First-principles data

At the r²SCAN level, LaZrBiO6 in P312 (remark: without LO-TO splitting) shows an ω_max(Γ) of 625 cm⁻¹.
At the HSE level, BaCaMg in P4/nmm (remark: without LO-TO splitting) shows an ω_max(Γ) of 182 cm⁻¹.